PtSn3Se8 [P2/m], neutral Se monovacancy (V_Se) (site 3 of 4), 24 atoms per supercell, pure elements as reference by r²SCAN+D3(BJ) -> formation energy 1.70 eV
AlCuTi [P3m1], neutral antisite Cu on the Ti sublattice (Cu_Ti), 27 atoms per supercell, pure elements as reference by DFT (PBE) -> formation energy 0.10 eV